Q: What does r²SCAN give for tetragonal Mg2Pd6Ag in P42/mnm?
A: The real dielectric function ε_1(633 nm) is -7.4 and the ε″(633 nm) is 18.

Q: What does r²SCAN give for orthorhombic CaIrGaAl3 in Pmma?
A: The real dielectric function ε_1(633 nm) is 19 and the ε″(633 nm) is 26.

Q: What does r²SCAN give for rhombohedral ScCu4Zn2Al in R-3m?
A: The real dielectric function ε_1(633 nm) is -8.2 and the ε″(633 nm) is 16.

Q: What does r2SCAN+rVV10 give for monoclinic KVS3 in P21/m?
A: The real dielectric function ε_1(633 nm) is 8.7 and the ε″(633 nm) is 5.5.

Q: What does r²SCAN give for Sr2IrAu3Ge4 in P-4m2?
A: The real dielectric function ε_1(633 nm) is -6.7 and the ε″(633 nm) is 11.

Q: What does r²SCAN give for tetragonal HfFePt2 in I4/mmm?
A: The real dielectric function ε_1(633 nm) is 6.2 and the ε″(633 nm) is 26.

Q: What does r²SCAN give for rhombohedral HfTiZnC in R3m?
A: The real dielectric function ε_1(633 nm) is -0.37 and the ε″(633 nm) is 14.

Task: estimate the r²SCAN result for rhombohedral Ba3Cu2Al7 in R-3m.
Answer: real dielectric function ε_1(633 nm) -6.4 and ε″(633 nm) 21

Q: What does r²SCAN give for tetragonal GdCoSi3 in I4mm?
A: The real dielectric function ε_1(633 nm) is 0.78 and the ε″(633 nm) is 24.

Task: estimate the r²SCAN result for tetragonal Pd6CuSb in P4/mmm.
Answer: real dielectric function ε_1(633 nm) -7.8 and ε″(633 nm) 25

Q: What does r²SCAN give for monoclinic Hf3CuSi3 in C2/m?
A: The real dielectric function ε_1(633 nm) is 3.8 and the ε″(633 nm) is 22.

Task: estimate the r²SCAN result for orthorhombic Y3IrPtAl2Sn2 in Amm2.
Answer: real dielectric function ε_1(633 nm) 5.7 and ε″(633 nm) 18

Task: estimate the r²SCAN result for orthorhombic Ti3Nb2MoB4 in Amm2.
Answer: real dielectric function ε_1(633 nm) 5.8 and ε″(633 nm) 27

Task: estimate the r²SCAN result for tetragonal BaCu2Ge2 in P4/nmm.
Answer: real dielectric function ε_1(633 nm) -6.1 and ε″(633 nm) 9.6

Q: What does r²SCAN give for rhombohedral CaNiCu2 in R-3m?
A: The real dielectric function ε_1(633 nm) is -4.6 and the ε″(633 nm) is 15.

Q: What does r²SCAN give for tetragonal Hf2AuGa2 in P4/mbm?
A: The real dielectric function ε_1(633 nm) is 9.3 and the ε″(633 nm) is 21.